Simulation summary

Formula  Symmetry  Theory  Mean bond length between the V site and its 7 nearest neighbours [Å]
monoclinic V2Ta3Si4  P21/c, #14  r2SCAN meta-GGA  2.523